Calculated properties

r2SCAN on r2SCAN+rVV10 geometries gives a free-standing HfO2 slab (parent phase: antipolar orthorhombic Pbca, orientation: (010), cation layers: 6) (indices referred to a 10.0 × 5.2 × 5.0 Å cell, in-plane lattice parameters optimized, as-cut areas used, clean surfaces) (remark: not checked against measurements) a specific surface energy (mean of both faces) of 1.90 J/m2, an energy with respect to the bulk monoclinic (P21/c) phase of 540.0 meV per cation, a polymorph energy of the bulk from which the slab was cut, measured from the monoclinic (P21/c) bulk of 44.1 meV per cation and a size of the vacuum-level shift from one face to the other of 0.00 eV.
optB88-vdW//rev-vdW-DF2 gives the cyclic adsorbate cyclo[CCH(O)CHCHCHCH] on an Ir(211) slab (remark: the same calculation in rev-vdW-DF2 missed its lab check) a formation energy (gas-phase references: H2O, CH4, H2) of 5.86 eV.
r2SCAN predicts that Sc-substituted wurtzite AlN (41.7% cation-site substitution) (zero stress, one Al28Sc20N48 SQS supercell, coherent switching path through the planar layered-hexagonal structure) (remark: the same calculation in r2SCAN+rVV10 missed its lab check; probably an upper bound; real films switch at far lower fields) has an intrinsic coercive field from the maximum slope of the switching path, forward of 8.5 MV/cm and an intrinsic Ec from the steepest slope of the path (backward) of 8.7 MV/cm.
RPBE//r2SCAN+rVV10 predicts that the reaction La* + 3 F* + 2 pyridine(g) → La vacancy + LaF3(py)2(g) (py = pyridine) at a top La atom (originally bonded to 9 F) on LaF3(0001) (1.33 nm² cell) (remark: not checked against measurements) has an overall reaction energy per atom removed of 1.73 eV.
PBEsol gives interstitial Zn in beta-Si3N4 [P63/m] (charge +2) a shortest Zn–N distance around Zn (×3) of 2.19 angstrom.
ωB97M-V//r2SCAN+rVV10 gives the reaction Ge2H5* → GeH* + GeH4(g) (elimination from an adsorbed fragment; the group's GeH3 leaves with one of its own H atoms) at the two atoms of one dimer (Si-Ge2H5 and Si-H) on Si(001)-(2×1):H surface, apart from the reacting sites (A = 2.36 nm² per surface cell) (remark: not checked against measurements; the saddle covers only part of the step) a ΔE‡ (from the start of the path) of 1.60 eV, an activation energy of the reverse reaction starting from an intermediate of 0.20 eV and an overall barrier height, largest energy difference between any state and a later, higher one, counting desorption of 1.74 eV.
RPBE//rev-vdW-DF2 gives rock-salt ScN [Fm-3m] (remark: not checked against measurements) a harmonic-phonon reaction enthalpy for formation from solid Sc and N2 gas (298 K, 1 bar) of -1.716 eV/atom.
r2SCAN predicts that amorphous gallium zinc oxide (Ga:Zn = 1:1 in atomic ratio) with interstitial fluorine (site where it relaxes to a fluoride ion in the -1 charge state, F coordinated to Ga (1.89 Å) and Zn (2.07 Å), Fermi level at the CBM, relative to ½F2) (remark: a learned potential made the glass; not checked against measurements; one site in one model) has a ΔEf (charge -1) of -3.43 eV.
HSE06 gives silicon on the indium site with added hydrogen near the interface of a-HfO2 on a-In2O3 (at a depth of 3.1 Å in amorphous In2O3 from interface 1) (remark: one site in one model) a net spin polarization N↑ − N↓ in charge state +2 of 0.00 Bohr magnetons.
PBEsol at r2SCAN's lattice predicts that C on Al's site next to a vacancy of Al in alpha-Al2O3 [R-3c] (charge -2, C3 symmetry) has an interatomic distance d_C–O from the defect C, averaged over 3 adjacent O atoms of 1.292 angstrom.
r2SCAN predicts that the (H_i + V_Ge) complex in rutile GeO2 [P4_2/mnm] (defect charge of -3) has a Bader effective charge of an individual Ge atom at a distance of 3.9 Å from the defect center of 2.57 e.
ωB97M-V//ωB97X-D3(BJ) gives the gas-phase dissociative ionization e⁻ + Si(NMe2)2(OH) → Si(NMe2)(OH)⁺ + NMe2 + 2 e⁻ (remark: not checked against measurements) a 0 K thermochemical threshold energy of 10.02 eV.